Computed values

We ran PBEsol on a neutral O interstitial in BaIr2O6 [P-31m, No. 162] (27-atom supercell) and found that its near-Fermi-level density of states (DOS, window half-width ≈ 0.4 eV) is 0.626 states/eV per atom.

When Ga substituting for Si (next to 1 Ge, 4 Mo, 4 Si and 1 W) in W2MoGe3Si3 [Fmm2] (1 in 12) is calculated with r2SCAN-L, the near-Fermi-level density of states (DOS, window half-width ≈ 0.4 eV) is 0.220 states/eV per atom.